WC run on GaIn5P3As3 (No. 8), neutral fluorine interstitial, 36-atom cell, from the pure elements (remark: doubtful: it includes the strain energy of another functional's geometry) finished: formation energy E_f = -2.31 eV
hybrid DFT (HSE06) run on ordered Ba0.25Sr0.75InP (No. 107) finished: calculated E_g = 0.00 eV
hybrid DFT (HSE06) run on Cu3Ir4O12 (No. 204), neutral copper vacancy, 38-atom cell, from the pure elements (remark: doubtful: it includes the strain energy of another functional's geometry) finished: formation energy E_f = 2.15 eV
MACE-MPA-0 (machine-learned potential) run on Zr8NbMoGa6 (I-42m) finished: G_VRH = 57.34 GPa, VRH-averaged elastic modulus E = 146.2 GPa, maximum phonon frequency at Γ (simulation cell) = 213.6 cm^-1, ΔH_mix relative to Zr4NbGa3 (I4/mcm) and Zr4MoGa3 (I4/mcm) = -6.121 meV per atom, polycrystalline Poisson's ratio ν (Hill average) = 0.275, longitudinal sound velocity v_l (polycrystalline) = 5.026 km/s